DFT results

According to r2SCAN, In2GaAs3 (Cmc21) has a lowest optical phonon at the zone centre (negative if imaginary) of 40.87 cm⁻¹, a mean lattice thermal conductivity at 300 K of 13.95 W/(m K) and a mean lattice thermal conductivity at 300 K with a single isotope of each element of 13.99 W/(m K).

At the GAM level, PbSnSTe (P2/m) shows a highest zone-centre vibration of the computed cell of 161.1 cm⁻¹.

At the PBEsol level, double perovskite Ba₂InTaO₆ shows a lowest optical phonon at the zone centre (negative if imaginary) of -35.37 cm⁻¹.

According to r²SCAN+D4, LiLa2CuO2S2 (P-4m2) (remark: without LO-TO splitting) has a highest zone-center phonon of 490 cm-1.